Calculated properties

| Compound | Symmetry | System | Functional | Remark | Result |
|---|---|---|---|---|---|
| Pt5Ag6 | - | thin (100)-oriented layer, approx. thickness: 9 Å, orientation: {211} (parent cubic basis), substitution: Pd for outermost Pt | HSE06 | - | vacuum work function 4.67 eV |
| Ta3W3S6SbTe5 | P31m | dopants close together | r2SCAN+rVV10+SOC | - | D(E) averaged from about 0.4 eV below to about 0.4 eV above E_F 0.420 states/eV per atom |
| RbBaBr3 (100) surface | Pmmn | 9.8 Å slab | HSE12s | - | ionization potential (IP) 6.89 eV |
| MgY2Ni9 | C2/m | Hf on the Y site (HfY), 1 in every 6 substituted | r2SCAN | doubtful: it includes the strain energy of another functional's geometry | ΔE_sub -0.18 eV |
| In2Te (0001) surface | P-3m1 | 16.6 Å slab | MGGAC | - | vacuum work function 3.87 eV |
| NbCoP | Pnma | - | SOGGA11 | - | D(E) averaged from about 0.4 eV below to about 0.4 eV above E_F 0.750 states/eV per atom |
| LaAu2ZnAl | - | (100) film, about 8 Å thick, with Ge for the outermost Al | r2SCAN | - | D(E) averaged from about 0.2 eV below to about 0.2 eV above E_F 0.534 states/eV per atom |
| Cu2InAlS2Se2 | C2 | neutral missing Cu atom (VCu) (site 1 of 2), 32-atom supercell, referenced to the pure elements | r2SCAN+D3(BJ) | - | formation energy 0.62 eV |
| Ba3Ti2InO9 | P-3m1 | neutral Ba self-interstitial (Ba_i), 30-atom supercell, referenced to the pure elements | PBEsol | - | formation energy 1.99 eV |
| AgTaSe3 | Cmcm | - | PET-OMAD-S (machine-learned potential) | - | Debye temperature (elastic) 204.3 K |
| WMo4S10 | Cm | sheet, 1 layer | r2SCAN+D3(BJ) | - | energy of cleavage 0.45 J m⁻² |
| MoAl5 | P6322 | - | PBEsol | - | D(E) averaged from about 0.4 eV below to about 0.4 eV above E_F 0.206 states/eV per atom |
| CoNiSi4 | Pmmn | Ru on the Co site (RuCo), 1 in every 4 substituted | PBEsol | - | D(E) averaged from about 0.4 eV below to about 0.4 eV above E_F 0.240 states/eV per atom |
| WPd2 | Immm | neutral Pd-on-W antisite, 27-atom cell, Pd-rich | r2SCAN-L | doubtful: it includes the strain energy of another functional's geometry | formation energy 0.00 eV |
| BaGa4O7 | C2/c | S on the O site (SO) (site 3 of 4), 1 in every 14 substituted | r2SCAN | - | length of lattice vector a 13.56 angstrom; unit cell dimension b 9.664 angstrom; c-axis lattice parameter 5.799 angstrom; average bond length at the dopant site (2 nearest neighbors) 2.233 angstrom; relative change in mean atomic volume 2.460 % |
| ordered Cd0.2Zn0.8O (100) surface | I-4 | 3.7 Å slab | HSE03 | - | calculated minimum direct energy gap 2.529 eV |
| Ti4SiC2S | P-6m2 | P on the C site (PC), 1 in every 8 substituted | r2SCAN+D3(BJ) | - | D(E) averaged from about 0.4 eV below to about 0.4 eV above E_F 0.382 states/eV per atom |
| La2PdCu3As4 | C222 | Au substituting for Cu (4-fold site), 1 in 9 | r2SCAN | - | c-axis lattice parameter 9.838 angstrom; average bond length at the dopant site (4 nearest neighbors) 2.698 angstrom; relative change in mean atomic volume 1.231 % |
| CrAsTe (001) surface | P213 | 12.5 Å slab | HSE06 | - | electron affinity 4.53 eV |
| Fe3Co2Ni | P3m1 | - | PBEsol | not the ground state; without LO-TO splitting | highest-frequency Γ mode without LO–TO splitting 287 cm-1 |
| ScNiPt4 | Cmmm | - | r2SCAN | - | mass density 14.90 g cm⁻³; avg. NN distance r_NN 2.588 angstrom; length of lattice vector a 5.282 angstrom; unit cell dimension b 8.456 angstrom; c-axis lattice parameter 4.411 angstrom; Ni–neighbour distance averaged over the 6 closest atoms 2.529 angstrom |
| TaOCl2Br | C2/m | neutral missing O atom (VO), 30 atoms/cell | DD-r2SCANH | - | calculated width of the largest electronic gap close to E_F 1.978 eV; calculated gap between the highest occupied and lowest unoccupied levels 1.824 eV; net spin magnetisation per cell 2 Bohr magnetons; largest on-site spin moment 0.285 Bohr magnetons |
| TaFe2Pb3O9 | P-3m1 | neutral missing Fe atom (VFe), 30 atoms/cell | HSE06 | - | D(E) averaged from about 0.4 eV below to about 0.4 eV above E_F 0.169 states/eV per atom; spin polarization near E_F -1.30 %; net spin magnetisation per cell 10.58 Bohr magnetons; largest on-site spin moment 4.027 Bohr magnetons |
| Co4ZnGa3 (110) surface | P4/mmm | 4.0 Å slab | HISS | - | calculated energy band gap 0.00 eV |